Simulation summary

bare GaN(10-10), surface Ga atom (bonded to 3 N, and to N of the adsorbate; level with the adsorbate-free surface's top heavy atom) beside intact adsorbed SiMe3(NMe2), coverage 1.01 per nm²; r²SCAN ΔSCF on r²SCAN+rVV10 geometries (remark: its lab check passed, but had no case like this; its calibration, in a metal, may not carry over; at best metastable, as a reacted form is lower); Ga 2p3/2 BE (vs. E_vac of the adsorbate-free surface, one-point calibration to experiment): 1121.83 eV